formula  space group  case  functional  remark  result
YAl$_3$InN$_5$  Imm2, no. 44  in the unit cell of YSc$_3$InN$_5$  PBEsol  doubtful  reciprocal of the direction-averaged inverse hole effective mass 0.347 m_e
ordered Mg$_{0.25}$Zn$_{0.75}$O  Pmm2, no. 25  at p = 5 GPa  PBEsol  without LO-TO splitting  highest Γ-point phonon frequency 581 cm^-1
monoclinic MnSb$_2$S$_4$  -  -  HSEsol  -  maximum local spin moment 4.460 Bohr magnetons
Pb$_2$ZrRuO$_6$  Fm$\bar{3}$m, no. 225  at p = 8 GPa  PBEsol  -  magnetization M 0.2 μB/atom